We ran PBEsol on HSE06 geometries on a titanium interstitial defect (Ti_i) in 4H-silicon carbide (4H polytype, charge +3, spin 1/2, about Cs symmetry, nucleus: C with 4 Si at 1.77 to 1.90 Å, 3.96 Å from the atom with the most spin) (remark: a mean over unlike nuclei or directions) and found that its ¹³C Fermi contact term a is 6.14 MHz, its b(¹³C) (where A∥ = a + 2b) is 0.92 MHz and its net spin within the atom's Voronoi cell is 0.005 electrons.